First-principles data

- amorphous In-Ga-Zn oxide (In:Ga:Zn = 3:2:1), O atom (bonded to 2 Ga and 1 Zn; to 1 In, 2 Ga and 1 Zn without the defect; 3.04 Å from the defect) at interstitial H (charge -1; as a hydroxyl; nearest metals Ga at 2.4 Å, In at 2.8 Å, In at 3.0 Å, In at 3.2 Å and Ga at 3.2 Å): DFT (r2SCAN) (remark: such values missed their lab check; a learned potential made the glass; it may ionize in a larger cell; metals trap two of the electrons, and in HSE06 such forms are almost never as stable as charge +1; includes a lasting rearrangement of the glass) quadrupole coupling C_Q of ¹⁷O -3.75 MHz, field-gradient asymmetry η 0.88
- amorphous 1:4:1 indium-gallium-zinc oxide, O atom (bonded to 3 Ga at 1.82 to 1.99 Å), quenched sample no. 7, free of defects: DFT (r2SCAN) (remark: such values missed their lab check; a learned potential made the glass) quadrupole coupling C_Q of ¹⁷O 3.93 MHz, field-gradient asymmetry η 0.42